First-principles data

compound; symmetry; case; method; remark; log₁₀ solubility of He (He/host atomic ratio) at 100 °C; log₁₀ solubility of He (He/host atomic ratio) at 400 °C; log₁₀ solubility of He (He/host atomic ratio) at 800 °C
Ti2AlC; P63/mmc; point defect He_i, under 1 bar of He, if no compound forms; RPBE on rescaled r²SCAN geometries; not checked against measurements; -41.2; -25.6; -18.3
cobalt monosilicide; P213; point defect He_i, under 1 bar of He, if no compound forms; r²SCAN+rVV10 on rescaled r²SCAN geometries; not checked against measurements; -88.8; -51.9; -34.8
Ti5Si3; P63/mcm; interstitial He, under 1 bar of He, if no compound forms; PBEsol on rescaled r²SCAN geometries; not checked against measurements; -35.5; -22.8; -16.8